First-principles data

SrIrZn2 [R3m], Mn substituting for Ir, 1 in 8 / r2SCAN / electronic DOS in a window of about ±0.4 eV centered on the Fermi energy 0.456 states/eV per atom / degree of spin polarisation around E$_F$ -2.91 % / net magnetic moment of the simulation cell (spin only) 3.932 μ_B / highest spin magnetic moment among all atomic sites 4.052 μ_B
rhombohedral GaIr$_3$Y$_2$ [R$\bar{3}$m], germanium substituting for gallium (Ge$_{\mathrm{Ga}}$), site fraction 1/4 / HSE06 / electronic DOS in a window of about ±0.4 eV centered on the Fermi energy 0.437 states/eV per atom
La2Ir4RhGe3 [C222], Pt substituting for Ir (site 1 of 3), 1 in 12 / r2SCAN / electronic DOS in a window of about ±0.4 eV centered on the Fermi energy 0.565 states/eV per atom
trigonal Pt$_3$S$_3$Se$_7$Sn$_2$ [P3m1] / r2SCAN+rVV10 / electronic DOS in a window of about ±0.4 eV centered on the Fermi energy 0.116 states/eV per atom